DFT results

Compound	Space group	Method	Bulk modulus [GPa]
Ag7Ge	Fm-3m, No. 225	GGA-PBEsol	114
Sn3Ag2Au4	C2/m, No. 12	PET-OMAD-S (machine-learned potential)	92
Pd5CoC2	C2, No. 5	MACE-MPA-0 (machine-learned potential)	140
NiPtGeSi	P4mm, No. 99	GGA-PBEsol	171